First-principles data

DFT (LDA) run on Li₂Sr₂PBi (P6̄m2) finished: calculated smallest direct gap = 0.817 eV
PET-MAD-S 1.6 (machine-learned potential) run on ScPdAg (Cmcm) finished: cell volume per atom = 17.6 Å3/atom
DFT-PBEsol run on MoCo₂ (Immm), +3% (001) biaxial strain (remark: without LO-TO splitting) finished: maximum zone-center phonon frequency (no LO-TO splitting) = 237 cm⁻¹
AM05 run on Hf₂BSe (R3m) (remark: doubtful: it includes the strain energy of another functional's geometry) finished: E_f = -1.06 eV per atom
DFT-PBEsol run on Zr₂Rh₆B (Fm3̄m) finished: resistivity ρ at 300 K = 14.2 μΩ-cm
SevenNet-l3i5 (machine-learned potential) run on La₂Co₄Si₃Ge (Amm2) finished: compression modulus = 118 GPa
LC-ωPBE run on Cu₂GaBS₄ (I4̄), +1.5% axial strain in the [100] direction finished: calculated smallest direct gap = 7.754 eV, ΔE vs. the undeformed cell = 1.111 meV/atom, σ (uniaxial, tension positive) = 1.506 GPa
MACE-MPA-0 (machine-learned potential) run on K2SrTa2O7 (I4/mmm) finished: E_f = -2.90 eV per atom
r2SCAN+D3(BJ)-ATM run on Zn₂As₃Br (C2/c) finished: static dielectric constant = 12.9
DFT (r2SCAN) run on Cu2GeS2Te (Imm2) finished: hole eff. mass (directional harmonic avg.) = 0.240 mₑ
DFT (r2SCAN) run on Ga₅As₄Sb (Cm) (remark: without LO-TO splitting) finished: maximum zone-center phonon frequency (no LO-TO splitting) = 262 cm⁻¹
HISS run on YVOSe₂ (C2/m), at 2.5 GPa finished: largest single-site spin moment (m_max) = 1.926 μB
EV93 run on Na4LiI5 (R-3m) finished: hole eff. mass (directional harmonic avg.) = 1.009 mₑ
hybrid DFT (HSE06) run on La₂PdCuGe₂ (P6̄m2) finished: cell volume per atom = 22.8 Å3/atom
EAM (force field) run on Ti₃Mo₃PtAl (R3) finished: compression modulus = 163 GPa
DFT-PBEsol run on YCuSnSe₂S (Cc), +1.2% (100) biaxial strain (remark: without LO-TO splitting) finished: maximum zone-center phonon frequency (no LO-TO splitting) = 264 cm⁻¹